{"formula": "K4H3F", "sg": "I4/mmm", "case": "at 3 GPa", "xc": "r2SCAN", "relative change in volume ΔV/V0 [%]": -11.97}
{"formula": "tetragonal CuHg₂InTe₄", "sg": "I-42m", "xc": "LDA", "enthalpy of formation [eV per atom]": -0.17}
{"formula": "monoclinic BaSr₄Te₅", "sg": "C2/m", "xc": "PBEsol", "cell volume per atom [A^3/atom]": 37.2}
{"formula": "trigonal B₃PAsSb", "sg": "P3m1", "xc": "MS-B86bl", "enthalpy of formation [eV per atom]": 0.05}
{"formula": "monoclinic NaAlS₂", "sg": "C2/c", "case": "lattice fixed to that of InAlS₂", "xc": "PBEsol", "lowest ω_opt(Γ) (< 0 if imaginary) [cm^-1]": 65.93}
{"formula": "SrCaAgBi", "sg": "F-43m", "xc": "PET-OMAD-S (machine-learned potential)", "VRH shear modulus G [GPa]": 20.47, "Hill Young's modulus EH [GPa]": 51.65, "elastic stiffness coefficient c11 [GPa]": 66.84, "elastic stiffness coefficient c12 [GPa]": 20.71, "elastic stiffness coefficient c44 [GPa]": 18.91, "VRH Poisson's ratio": 0.262}
{"formula": "triclinic Sn₂TaSb₃O₁₂", "sg": "P1", "xc": "PBEsol", "enthalpy of formation [eV per atom]": -1.68}
{"formula": "tetragonal SrPb₄", "sg": "I4/mmm", "xc": "r²SCAN+rVV10", "calculated electronic band gap [eV]": 0.00}
{"formula": "Rb2OsO2F4", "sg": "C2/m", "case": "+2.25% shear strain between [010] and [100]", "xc": "PBEsol", "lowest ω_opt(Γ) (< 0 if imaginary) [cm^-1]": 62.55}
{"formula": "Cs2AgAuTe2", "sg": "P-6m2", "case": "+1% uniaxial strain along [0001]", "xc": "PET-OMat-S+D3(BJ) (machine-learned potential)", "lowest ω_opt(Γ) (< 0 if imaginary) [cm^-1]": 30.64}
{"formula": "hexagonal Ti₃Co₂In₃", "sg": "P-62m", "xc": "MACE-MPA-0 (machine-learned potential)", "lowest ω_opt(Γ) (< 0 if imaginary) [cm^-1]": 82.74}
{"formula": "monoclinic In₅Br₃I₂", "sg": "C2/m", "xc": "LDA", "enthalpy of formation [eV per atom]": -0.77}
{"formula": "triclinic Sc₂TeSe₃", "sg": "P1", "case": "(010) in-plane biaxial strain of -1.5%", "xc": "r2SCAN", "lattice parameter a [angstrom]": 6.638, "lattice parameter b [angstrom]": 6.871, "unit-cell edge length c [angstrom]": 7.484, "crystal density [g/cm3]": 4.884, "⟨dNN⟩ [angstrom]": 2.624, "shortest Se nearest-neighbour distance [angstrom]": 2.380}
{"formula": "cubic Kr", "sg": "Pm-3n", "xc": "optPBE-vdW", "remark": "without LO-TO splitting", "highest Γ-point phonon frequency [cm^-1]": 84}
{"formula": "InGaAlP3", "sg": "P3m1", "xc": "GFN1-xTB (tight binding)", "elastic stiffness coefficient c44 [GPa]": 28.95, "VRH Poisson's ratio": 0.300, "empirically predicted hardness HV [GPa]": 4.919, "polycrystalline longitudinal sound velocity [km s⁻¹]": 5.609, "transverse acoustic velocity vT in polycrystalline form [km s⁻¹]": 2.996, "elastic-constant Debye temperature TD [K]": 349.3}
{"formula": "rhombohedral K₄ZnSb₂", "sg": "R-3m", "xc": "PET-OMAD-S (machine-learned potential)", "VRH shear modulus G [GPa]": 3.01, "Hill Young's modulus EH [GPa]": 8.36, "elastic stiffness coefficient c11 [GPa]": 21.17, "elastic stiffness coefficient c12 [GPa]": 7.86, "elastic stiffness coefficient c13 [GPa]": 6.23, "elastic stiffness coefficient c33 [GPa]": 31.20}